Computed values

r2SCAN+rVV10 gives a substitutional Cr impurity at the Ru site in intermetallic RuIr3 (P6_3/mmc, no. 194) (1 in 6) (remark: doubtful: a missing or small moment may come from starting with too little spin, or none) an energy of substitution of -0.65 eV.
PBEsol predicts that intermetallic MgMnPd6(100) surface (I4mm, no. 107) (7.8 Å film) has a WF of 4.74 eV.